Calculations on HfGe$_{5}$N$_{8}$ (F-43m, cubic) with PBEsol yield a directionally averaged hole effective mass (harmonic mean) of 0.795 m_0, a Hill shear modulus of 113.8 GPa, a Young's modulus (Voigt–Reuss–Hill average) of 291.8 GPa, a max. Γ phonon freq. (computed cell) of 921.4 cm⁻¹, a mixing enthalpy with respect to Fd-3m Ge$_{3}$N$_{4}$ and Fd-3m Hf$_{3}$N$_{4}$ of 92.56 meV per atom and a Poisson's ratio (Voigt–Reuss–Hill average) of 0.282.

With HSE06, we obtain for Rb$_{4}$Li$_{2}$BiSb (Amm2, orthorhombic) (-1.5% axial strain in the [001] direction) a d$_{max}$ from Sb to its first coordination shell of 2.673 Å and an average transverse strain of 0.462 %.

Calculations on In$_{4}$Se$_{5}$S (Cm, monoclinic) (+2.4% axial strain in the [010] direction) with HSE06+D3(BJ) yield a calculated smallest direct gap of 1.057 eV, a strain energy of 3.844 meV per atom and a σ (uniaxial, tension positive) of 2.090 GPa.

With GAM, we obtain for ZnReO3 (R-3) a formation energy of -0.92 eV atom⁻¹.

Calculations on Hg3Zn2Te5 (I-4m2) (-1.2% uniaxial strain along [001]) with Stillinger-Weber (force field) yield a lowest zone-centre optic mode frequency (negative when imaginary) of 29.01 cm⁻¹.

With PBEsol, we obtain for MgV2S6 (C2/m) a formation energy of -0.72 eV atom⁻¹.

With HSE06, we obtain for Sn7Ge6Si3 (Pm) an average volume per atom of 27.2 A^3/atom.

With rVV10, we obtain for TaNbO2Br4I2 (Cm) (+0.8% uniaxial strain along [001]) (remark: without LO-TO splitting) a top zone-centre optical mode of 425 cm⁻¹.